We ran DFT-PBEsol on NaKCsSb [P-3m1] and found that its E_f is -0.44 eV per atom.
We ran PET-MAD-S 1.6 (machine-learned potential) on ZnNa4As2 [R-3m] and found that its E_f is -0.56 eV per atom.
We ran MACE-MPA-0 (machine-learned potential) on Zn3HgSSe3 [P3m1] and found that its E_f is -0.58 eV per atom.
We ran DFT-PBEsol on Y2CaO4 [Cmcm] and found that its E_f is -3.41 eV per atom.
When ordered AlP0.6As0.4 [R3m] is calculated with DFT-r2SCAN, the E_f is -0.70 eV per atom.
When Ag2ZnI4 (silver tetraiodozincate) [P-42m] is calculated with WC, the E_f is -0.51 eV per atom.
We ran PET-OMat-S (machine-learned potential) on BiZn3Ca3Sb2H3 [R3] and found that its E_f is -0.48 eV per atom.
When Co2YP2 [I4/mmm] is calculated with DFT-HSE06, the E_f is -1.03 eV per atom.
When Al2Ag2SeS3 [C2] is calculated with SCAN (remark: doubtful: it includes the strain energy of another functional's geometry), the E_f is -0.87 eV per atom.
When B2 RuV [Pm-3m] is calculated with OFR2, the E_f is -0.24 eV per atom.
When TaNb3AsBi3 [Pmm2] is calculated with LAK (remark: doubtful: it includes the strain energy of another functional's geometry), the E_f is 0.28 eV per atom.
When Al3Ag2LiTe6 [P31m] is calculated with DFT-HSE06, the E_f is -0.48 eV per atom.
We ran DFT-HSE06 on Co4As4SeS3 [R3] and found that its E_f is -0.46 eV per atom.
We ran DFT-PBEsol on CdAgLaSb2 [P3m1] and found that its E_f is -0.52 eV per atom.
When CuAu7 [Fmmm] is calculated with DFT-PBEsol, the E_f is 0.00 eV per atom.
When Cd3BeS4 [I-42m] is calculated with MS1, the E_f is -0.75 eV per atom.